Calculated properties

- ordered Cd$_{0.2}$Zn$_{0.8}$S$_{0.4}$Se$_{0.6}$ (R3m, no. 160): mBEEF (remark: doubtful: it includes the strain energy of another functional's geometry) E$_{form}$ -0.76 eV per atom
- MgZn2-type ScTc$_2$: HSE (remark: doubtful: it includes the strain energy of another functional's geometry) E$_{form}$ -0.36 eV per atom
- ordered AgInS$_{0.5}$Se$_{1.5}$ (C2, no. 5): GGA-PBEsol E$_{form}$ -0.39 eV per atom
- ordered Zn$_2$MgIn$_{0.25}$Ga$_{0.75}$ (P$\bar{1}$, no. 2): DFT-LDA (remark: doubtful: it includes the strain energy of another functional's geometry) E$_{form}$ 0.05 eV per atom
- IrNiSi$_4$ (R$\bar{3}$m, no. 166): SevenNet-l3i5 (machine-learned potential) E$_{form}$ -0.43 eV per atom
- ordered Cd$_{0.8}$Zn$_{0.2}$S$_{0.8}$Te$_{0.2}$ (Imm2, no. 44): GGA-PBEsol E$_{form}$ -0.59 eV per atom
- Ni$_2$Cu$_7$ (P$\bar{6}$2m, no. 189): r²SCAN E$_{form}$ 0.08 eV per atom
- ordered Ta$_{1.75}$Nb$_{0.25}$Au (I4mm, no. 107): r²SCAN E$_{form}$ -0.14 eV per atom
- Ag$_8$SbP$_2$ (C2/m, no. 12): GGA-PBEsol E$_{form}$ 0.11 eV per atom
- ordered Hf$_{0.5}$Ti$_{1.5}$C (P$\bar{3}$m1, no. 164): PET-OMat-S (machine-learned potential) E$_{form}$ -0.65 eV per atom
- SrNiCuSi (R3m, no. 160): GGA-PBEsol E$_{form}$ -0.42 eV per atom
- SrMg$_3$C$_8$ (Cm, no. 8): HSE E$_{form}$ 0.36 eV per atom
- Ge7C (Pmm2): HSE E$_{form}$ 0.29 eV per atom
- Ac$_4$CuAg$_3$O$_4$SeS$_3$ (Cm, no. 8): GGA-PBEsol E$_{form}$ -2.04 eV per atom
- MoNiSi (Pnma, no. 62): r²SCAN E$_{form}$ -0.48 eV per atom
- VPt$_4$Pd$_2$ (C2/m, no. 12): rev-vdW-DF2 (remark: doubtful: it includes the strain energy of another functional's geometry) E$_{form}$ -0.26 eV per atom
- MnIr2Al4 (R-3m): r²SCAN E$_{form}$ -0.85 eV per atom
- Y3Au2Ge4 (C2/m): DFT-LDA (remark: doubtful: it includes the strain energy of another functional's geometry) E$_{form}$ -0.80 eV per atom
- Al$_2$B$_6$N$_5$P$_3$ (P3m1, no. 156): PET-OMAD-S (machine-learned potential) E$_{form}$ -0.59 eV per atom
- Y$_5$Ru$_4$Ni (P4/mmm, no. 123): r²SCAN E$_{form}$ -0.34 eV per atom
- ordered Mg$_{0.75}$Zn$_{0.25}$Se (P$\bar{4}$3m, no. 215): r²SCAN E$_{form}$ -1.30 eV per atom
- ordered W$_{0.5}$Mo$_{0.5}$S$_{1.5}$Te$_{0.5}$ (Pm, no. 6): PET-OMat-S+D3(BJ) (machine-learned potential) E$_{form}$ -0.76 eV per atom
- TiMnPd$_6$Zn$_8$ (I4/mmm, no. 139): SevenNet-0 (machine-learned potential) E$_{form}$ -0.46 eV per atom
- AtCl3 (Cmc21): HSE06+D3(BJ) (remark: doubtful: it relaxed to a cell whose proportions differ from the given one's by over 8%) E$_{form}$ -0.50 eV per atom